Computed values

| Crystal | Space group | Case | Functional | Remark | Result |
|---|---|---|---|---|---|
| third transition state in the aqueous cleavage of the Si-Si bond of Si(OSiH3)(SiH3)2-SiH3 (a cluster model of silicon under its native oxide) by OH⁻ | - | 3 further explicit waters, etchant at 1 mol/L, associative path; at this point: H transfer | B3LYP-D4/C-PCM | - | interatomic distance r(Si-Si) for the bond to the departing group 3.939 angstrom; unsigned wavenumber of the imaginary mode 781 cm-1 |
| interstitial N atom beneath the W(110) surface | - | 1.8 N atoms/nm², most stable site 2.15 to 4.3 Å deep | rev-vdW-DF2 | - | Δz of N from the topmost clean-surface atoms (positive outward) -3.25 angstrom; distance between N and the closest W atom 1.95 angstrom; q_Bader(N) -1.54 e |
| gas-phase reaction MoO2F2 + H2 → MoO2HF + HF | - | - | ωB97M-V//PBE0-D3(BJ) | not checked against measurements | enthalpy of activation, ΔH‡, at T = 298 K for a single step, with separated reactants as the zero of enthalpy 159.2 kJ mol⁻¹; one-step free-energy barrier at T = 298 K and p = 1 bar, measured from the isolated reactants 193 kJ mol⁻¹; one-step free-energy barrier at T = 500 K and p = 1 bar, measured from the isolated reactants 217 kJ mol⁻¹; one-step free-energy barrier at T = 700 K and p = 1 bar, measured from the isolated reactants 242 kJ mol⁻¹ |
| reaction Mo((CH3)3CN)2(N(CH3)2)2* → Mo(CH3C(CH2)(CH3)N)((CH3)3CN)(N(CH3)2)2* + H* on Mo(321) precovered with 5.4 Al per nm² | - | 1.67 nm² cell | harmonic transition-state theory on RPBE//rev-vdW-DF2 | may be too fast, as any rise to the separated fragments isn't counted | log10 of the reactive sticking coefficient at 300 °C -23.9 |
| otherwise H-covered Si(001) with a (2×1) reconstruction | - | reaction F* + H* → HF(g) (recombinative desorption) at neighbouring atoms of two dimers in one row (Ge-F and Ge-H), 2.36 nm² cell | r²SCAN+rVV10 | not checked against measurements; a state with two lone dangling bonds may have a lower, spin-polarized form | energy change of reaction, final state = separated products 2.06 eV; ΔE(ads. products), pre-desorption reaction energy 1.74 eV; energy needed to release the adsorbed product into the gas phase 0.32 eV |
| 2H-molybdenum diselenide | No. 194 | interstitial hydrogen (H_i) | r²SCAN+rVV10 with HSE06 band edges | a charge may not be stable; not checked against measurements | E(1−/0) - E_VBM 1.33 eV; E_CBM - E(1−/0) 0.06 eV |
| one Li atom on free-standing pristine monolayer 1H-MoS2, at 4% biaxial tension | - | - | RPBE on r²SCAN+rVV10 geometries | not checked against measurements; assumes that the spin changes freely | penetration barrier through the sheet from the landing site 3.54 eV |
| single adatom of W on Ru(0001) with one quarter of its top-layer sites taken by In | - | - | r²SCAN+rVV10 | not checked against measurements; the slab's magnetism may be an artefact; the added element's arrangement is assumed | hopping diffusion barrier E_hop along the lowest-barrier direction 2.409 eV; surface exchange barrier 2.432 eV |